MoS2-type rhenium dinitride
functional: r2SCAN
ρ: 10.21 g/cm3
energy above the lowest-energy combination of other phases: 517 meV per atom
E_coh: 5.24 eV per atom
N(E_F): 0.56 per eV per atom

tetragonal W₃Si₄ (space group I4/mmm, No. 139)
functional: r2SCAN
magnetic moment per atom: 0.00 μB per atom

orthorhombic SrSc₂IrO₆ (space group Pmc2₁, No. 26)
functional: r2SCAN
ΔH_f: -2.76 eV per atom

trigonal VWN₃ (space group P3m1, No. 156)
functional: r2SCAN
ρ: 10.06 g/cm3
energy above the lowest-energy combination of other phases: 114 meV per atom
E_coh: 6.11 eV per atom
N(E_F): 0.09 per eV per atom

orthorhombic Fe₂Co₂B (space group Pmmn, No. 59)
functional: r2SCAN
ΔH_f: -0.22 eV per atom

TiSbTe4 (space group P3)
functional: r2SCAN+rVV10
remark: the magnetic order is undecided
largest atomic magnetic moment: 0.08 μ_B
volume magnetization μ_0M: 0.00 T
abs(P(E_F)): 5 %
E(lowest non-FM order) − E(FM): 0.0 meV per magnetic atom

triclinic Ir₂WTe₆ (space group P1̄, No. 2)
functional: r2SCAN+rVV10
mean atomic volume: 25.4 Å³ per atom

Ba2HfOS3 (space group I4/mmm)
functional: r2SCAN
mean atomic volume: 24.8 Å³ per atom

LiNbO3-type zinc metastannate (space group R3c, No. 161)
functional: HSE06
computed energy band gap: 3.20 eV
experiment: band gap = 3.4 eV

RbSrFe3O6 (space group P21)
functional: r2SCAN+U
shear modulus μ: 17 GPa
Young's modulus (Y): 45 GPa

rhombohedral aluminum fluoride(101̄4) surface
functional: r2SCAN
surface energy: 1.17 J/m^2

SrGa2GeN4 (space group P31)
functional: r2SCAN
mean atomic volume: 12.8 Å³ per atom